compound & symmetry & observed & functional & refraction index & birefringence \\
\hline
KAgBr2 & R-3m & - & r²SCAN, of the electrons alone & 1.842 & 0.090 \\
ScLiSe$_2$ & #141 & - & r²SCAN, of the electrons alone, at long wavelengths & 2.784 & 0.078 \\
Ra2BaI3F3 & Pmmn & - & r²SCAN, of the electrons alone, at long wavelengths & 1.850 & 0.030 \\
β-Y2Si2O7 & C2/m & Y2Si2O7 (phase not stated): refractive index = 1.731 (at 589 nm, least principal value) & r²SCAN, of the electrons alone, at long wavelengths & 1.748 & 0.063 \\
TbK$_3$F$_6$ & #146 & - & r²SCAN, of the electrons alone, at long wavelengths & 1.384 & 0.007 \\
BiSbO$_3$ & #11 & - & r²SCAN, of the electrons alone, at long wavelengths & 2.293 & 0.311 \\
niobium dioxide fluoride & #28 & - & r²SCAN, of the electrons alone & 2.065 & 0.428 \\
titanyl fluoride & #187 & - & r²SCAN, of the electrons alone, at long wavelengths & 1.733 & 0.201 \\
KTiF5 & P4/m & - & r²SCAN, of the electrons alone, at long wavelengths & 1.461 & 0.007 \\
Sc$_{15}$La$_{17}$O$_{48}$ & #2 & - & r²SCAN, of the electrons alone, at long wavelengths & 2.149 & 0.046 \\
AlLuF$_6$ & #132 & - & r²SCAN, of the electrons alone, at long wavelengths & 1.519 & 0.002 \\
AlNbO4 & P2/c & - & r²SCAN, of the electrons alone, at long wavelengths & 2.153 & 0.189 \\
KGe$_7$As$_8$P$_3$ & #26 & - & r²SCAN, of the electrons alone, at long wavelengths & 2.798 & 1.092 \\
magnesium difluoride & #141 & MgF2 (P42/mnm): refractive index = 1.39 (at 500 nm, wavelength approximate), size of the birefringence = 0.012 (single crystal, at 589.3 nm) & r²SCAN, of the electrons alone, at long wavelengths & 1.364 & 0.009 \\
ZnAl2S4 & Fd-3m & - & r²SCAN, of the electrons alone & 2.410 & 0.000 \\
caesium tellurite & #150 & - & r²SCAN, of the electrons alone, at long wavelengths & 1.670 & 0.036 \\